DFT results

Within r2SCAN ΔSCF on r2SCAN+rVV10 geometries, an N atom (in C12H29N3Ta; bonded to C and Ta) of the adsorbed product of the step N-H* + Ta(NtBu)(NEt2)3 → N-Ta(NtBu)(NEt2)2* + HNEt2 on NH2/NH-terminated β-Si3N4(0001) with 6.0 NH2 nm⁻² and 6.0 NH nm⁻² (coverage 0.67 per nm²) (remark: its lab check passed, but had no case like this; the product may have lower forms) is found to have a core-level N 1s binding energy (from the vacuum level of the adsorbate-free surface, calibrated to one measured line) of 400.78 eV, a core-level N 1s binding-energy shift (relative to the substrate's own line) of 0.36 eV, an initial-state part of the N 1s shift (relative to the substrate's own line) of 0.74 eV and a final-state (screening) part of the N 1s shift (relative to the substrate's own line) of -0.38 eV.